Simulation summary

r2SCAN predicts that Zr3GeO8 [#121] has an elongation of the Wulff shape of 1, an equilibrium crystal shape (ECS) flatness of 1.12, a surface area fraction of the dominant form on the equilibrium crystal shape of 36 %, a ⟨γ⟩_Wulff of 1.54 J/m2, an E_form (5 nm NP) of -3.137 eV/atom and an equilibrium morphology sphericity of 0.958.
r2SCAN predicts that Nb3W [#225] has an elongation of the Wulff shape of 1, an equilibrium crystal shape (ECS) flatness of 1, a ⟨γ⟩_Wulff of 2.608 J/m2, an E_form (5 nm NP) of 0.333 eV/atom and an equilibrium morphology sphericity of 0.96.
r2SCAN+rVV10 gives Y3CdO [#221] an elongation of the Wulff shape of 1, an equilibrium crystal shape (ECS) flatness of 1, a surface area fraction of the dominant form on the equilibrium crystal shape of 38 %, a ⟨γ⟩_Wulff of 1.361 J/m2, an E_form (5 nm NP) of -1.261 eV/atom and an equilibrium morphology sphericity of 0.96.
r2SCAN+rVV10 gives Lu4GaS3 [#139] an elongation of the Wulff shape of 1.06, an equilibrium crystal shape (ECS) flatness of 1, a ⟨γ⟩_Wulff of 1.02 J/m2, an E_form (5 nm NP) of -1.628 eV/atom, an equilibrium morphology sphericity of 0.82 and a relative area of the {001} form in the equilibrium morphology of 27.7 %.
r2SCAN+rVV10 gives Y4ZnTe3 [#65] an elongation of the Wulff shape of 1.03, an equilibrium crystal shape (ECS) flatness of 1.04, a surface area fraction of the dominant form on the equilibrium crystal shape of 66 %, a ⟨γ⟩_Wulff of 0.74 J/m2, an E_form (5 nm NP) of -1.094 eV/atom and an equilibrium morphology sphericity of 0.83.
r2SCAN+rVV10 gives ZnBeSi2N4 [#82] an elongation of the Wulff shape of 1.03, an equilibrium crystal shape (ECS) flatness of 1, a surface area fraction of the dominant form on the equilibrium crystal shape of 62 %, a ⟨γ⟩_Wulff of 2.75 J/m2, an E_form (5 nm NP) of -0.984 eV/atom and an equilibrium morphology sphericity of 0.91.
r2SCAN gives Na2Mg2C12O12·2H2O [P21/c] an elongation of the Wulff shape of 1.4, an equilibrium crystal shape (ECS) flatness of 1.572, a surface area fraction of the dominant form on the equilibrium crystal shape of 36 %, a ⟨γ⟩_Wulff of 0.39 J/m2, an E_form (5 nm NP) of -1.194 eV/atom and an equilibrium morphology sphericity of 0.84.
r2SCAN+rVV10 gives BiSb2Te3 [#164] an elongation of the Wulff shape of 1, an equilibrium crystal shape (ECS) flatness of 2.7, a surface area fraction of the dominant form on the equilibrium crystal shape of 53 %, a ⟨γ⟩_Wulff of 0.295 J/m2, an E_form (5 nm NP) of -0.065 eV/atom and an equilibrium morphology sphericity of 0.78.
r2SCAN gives ZrSi2-type HfGe2 an elongation of the Wulff shape of 1.07, an equilibrium crystal shape (ECS) flatness of 1.22, a surface area fraction of the dominant form on the equilibrium crystal shape of 29 %, a ⟨γ⟩_Wulff of 1.19 J/m2, an E_form (5 nm NP) of -0.311 eV/atom and an equilibrium morphology sphericity of 0.94.
r2SCAN predicts that ZrMn6Ge6 [#191] has an elongation of the Wulff shape of 1.09, an equilibrium crystal shape (ECS) flatness of 1, a ⟨γ⟩_Wulff of 1.494 J/m2, an E_form (5 nm NP) of -0.118 eV/atom and an equilibrium morphology sphericity of 0.96.
r2SCAN+rVV10 gives Ho3AsS2 [#71] an elongation of the Wulff shape of 1.01, an equilibrium crystal shape (ECS) flatness of 1.006, a ⟨γ⟩_Wulff of 0.92 J/m2, an E_form (5 nm NP) of -1.994 eV/atom and an equilibrium morphology sphericity of 0.81.
r2SCAN predicts that ThAu2 [#191] has an elongation of the Wulff shape of 1, an equilibrium crystal shape (ECS) flatness of 1.34, a surface area fraction of the dominant form on the equilibrium crystal shape of 49 %, a ⟨γ⟩_Wulff of 1.23 J/m2, an E_form (5 nm NP) of -0.556 eV/atom and an equilibrium morphology sphericity of 0.95.